Simulation summary

We ran HSE06 hybrid DFT on an N atom (bonded to 3 Si at 1.64 to 1.70 Å; 4.6 Å from the defect's centre; 3.7 Å into the amorphous Si3N4 from the interface at the N face (000-1) of Al0.25Ga0.75N) at an N vacancy (charge +1; 0.8 Å into the Al0.25Ga0.75N from the interface at the N face (000-1) of Al0.25Ga0.75N) in a stack of Si3N4 on the polar faces of Al0.25Ga0.75N (remark: one small model of the interface) and found that its IAO atomic charge of nitrogen in the electronic ground state is -1.17 e.